Calculated properties

crystal & space group & system & theory & workfunction [eV] \\
\hline
SnReS$_{4}$ & Pmma & 2D sheet, 1 ML & r2SCAN+rVV10 & 3.52 \\